First-principles data

luzonite-type Ga0.75Al0.25As, Re at the Al position (Re_Al), an ordered alloy | DFT (r2SCAN) | net atomic charge of Re from Bader analysis, defect charge state +2: 0.57 e | net atomic charge of Re from Bader analysis, defect charge state +1: 0.50 e | net atomic charge of Re from Bader analysis, defect charge state 0: 0.41 e | net atomic charge of Re from Bader analysis, defect charge state -1: 0.32 e
substitutional I at a top-layer Al site of the Al/Ru-terminated RuAl(110) surface, I relaxes off the site | RPBE on rescaled rev-vdW-DF2 geometries (remark: the same calculation in rev-vdW-DF2 missed its lab check on pure metals) | substitution energy of I for Al (I referenced to gas-phase HI minus ½ H2, Al to solid Al): 0.81 eV | E_seg (vs. equivalent site 4.2 Å deep, negative when this site is preferred): -2.93 eV
α-SiO2 (cristobalite) (101) functionalized with 4.9 NH2 groups per nm², etch step (*O)SiF3 + HF(g) → *OH + SiF4(g) (HF breaking the last Si-O back bond; once the site has reacted with 2 HF), 1.63 nm² cell | HSE06-D3(BJ)//r²SCAN+rVV10 (remark: not checked against measurements; a better way to the gas may need less; the surface is metastable, as it has a lower form) | desorption energy E_des of the volatile product: 0.45 eV
gas-phase abstraction Ru(chd)(CO)3 + O → Ru(cyclo[CH2CHCHCHCHCH])(CO)3 + OH, chd: 1,3-cyclohexadiene | transition-state theory with Eckart tunneling on ωB97M-V//ωB97X-D3(BJ) (remark: not checked against measurements; in ωB97M-V at 300 °C it's limited by collisions, so only an upper bound; a far lower saddle may exist; overstated, as the saddle lies below the reactants; the pair may be trapped as a complex; a second search found a slower path, over a saddle) | log10 of the bimolecular rate constant in cm³/(molecule·s) at 100 °C (high-pressure limit): -9.2 | log10 of the bimolecular rate constant in cm³/(molecule·s) at 200 °C (high-pressure limit): -9.2 | log10 of the bimolecular rate constant in cm³/(molecule·s) at 300 °C (high-pressure limit): -9.2 | log10 of the bimolecular rate constant in cm³/(molecule·s) at 400 °C (high-pressure limit): -9.1
Sc in place of one Si atom 4.5 Å below the Mo/Si-terminated tetragonal MoSi2(110) surface | r²SCAN+rVV10 on rescaled rev-vdW-DF2 geometries (remark: the same calculation in rev-vdW-DF2 missed its lab check on pure metals) | energy to replace one silicon atom with scandium using the elemental solids as reservoirs: 1.23 eV
SrTiO3/SrZrO3 superlattice (perovskite structure, (001) orientation), 1 and 3 cation planes in turn, stress-free, space group Pc, pseudocubic axes a ≤ b, single domain at 0 K and fixed strain | DFT-LDA (remark: not checked against measurements; the cell is polar, so this may be a frozen ferroelectric's response; omits the quantum motion that keeps real SrTiO3 non-polar) | dielectric constant perpendicular to the layers from a finite difference between ±1 MV/cm: 46.0 | induced polarization at 1 MV/cm perpendicular to the layers, stiffer sense: 3.97 μC/cm² | Wst at 1 MV/cm out of plane, in the stiffer sense: 1.98 J/cm³ | polarization induced by 1 MV/cm normal to the layers, in the softer sense: 4.01 μC/cm² | energy density stored under 1 MV/cm along the superlattice normal, softer sense: 2.01 J/cm³
orthorhombic (Pca2_1) Hf0.5Zr0.5O2(001) ferroelectric capacitor with N-terminated HfN(111) electrodes at zero bias, 8 cation planes thick, ordered alloy, rock-salt HfN strained to fit the film, abrupt single-domain model, polarization counted from cubic fluorite | PBEsol with a finer k-mesh on r²SCAN+rVV10 geometries (remark: the same calculation in r2SCAN+rVV10 missed its lab check; the electrode is strained by up to 5.3%; an electrode reconstructed; sensitive to spin; includes any change in the interface's bonding) | ΔφBn on switching P from pointing toward the electrode to pointing away from it: 0.60 eV
CCCC(CF3)O adsorbed on Al/Cu-terminated θ-CuAl2(101) | rev-vdW-DF2 (remark: the surface itself rearranges) | net adsorbate charge (Bader partitioning of the electron density): -2.22 e | ΔΦ_ads at an area of 1.41 nm² per adsorbate: 0.27 eV | highest unscaled harmonic adsorbate frequency ω_max: 1816 cm-1